Simulation summary

- Ba4Zr3SnO12 (P4/mmm), +1% biaxial strain in the (001) plane: GGA-PBEsol theoretical minimum direct band gap 3.010 eV
- orthorhombic Si4C3Ge (Pmm2): DFT-LDA (remark: doubtful: it includes the strain energy of another functional's geometry) formation energy per atom 0.33 eV/atom
- trigonal ordered Ga0.5Al0.5As (P3m1), on the lattice of GaAlP2: GLLB-SC directionally averaged hole effective mass (harmonic mean) 0.252 m0
- tetragonal In2PN (P-4m2): RPBE average volume per atom 21.4 Å3/atom